First-principles data

Rh substituting for Zn (RhZn) in ilmenite-type zinc metagermanate (substituted fraction x = 1/8) was studied in GGA-PBEsol, where its energy of substitution equals 3.72 eV.
In substituting for Al in LaYAl2 (P4/mmm) (1 in 16) was studied in GGA-PBEsol, where its energy of substitution equals -0.22 eV.
Mn substituting for Fe (MnFe) in Ruddlesden-Popper Sr3Fe2O6 (substituted fraction x = 1/8) was studied in GGA-PBEsol (remark: not the ground state), where its energy of substitution equals -0.97 eV.
Within r2SCAN+rVV10, S substituting for N (next to 4 Cr, 1 Mo and 1 Ta) in TaMo2CrN2 (P4mm) (1 in 8) is found to have an energy of substitution of 1.39 eV.
Bi substituting for As (site 1 of 2) in Ca8As5Se (I-4) (1 in 10) was studied in SG4, where its energy of substitution equals 0.82 eV.
Within r2SCAN+rVV10, Co substituting for Ge (CoGe) (site 1 of 2) in germanium nitride (P31c) (substituted fraction x = 1/12) (remark: doubtful: it includes the strain energy of another functional's geometry) is found to have an energy of substitution of 3.09 eV.
Within r²SCAN, Co substituting for P (CoP) in wurtzite-derived Mg2PN3 (substituted fraction x = 1/6) (remark: doubtful) is found to have an energy of substitution of 5.27 eV.
Hf substituting for W (HfW) in WAlO4 (C2/m) (substituted fraction x = 1/8) was studied in PET-MAD-S 1.6 (machine-learned potential), where its energy of substitution equals -3.40 eV.